Computed values

We ran DFT (r2SCAN) on CaCo2O4 (space group Pnma) and found that its electron effective mass m* is 1.87 m0.